Calculations on Pb3Te5Zn2 [R-3m] with PET-OMat-S (machine-learned potential) (remark: without LO-TO splitting) yield a highest phonon wavenumber at q = 0 (without LO–TO splitting) of 120 1/cm.
Calculations on stannite Cu2ZnSiTe4 [I-42m] (+2.4% biaxial strain in the (001) plane) with optB88-vdW yield an E_strained − E_unstrained of 5.822 meV atom⁻¹ and an average in-plane normal stress (+ tensile, − compressive) of 1.306 GPa.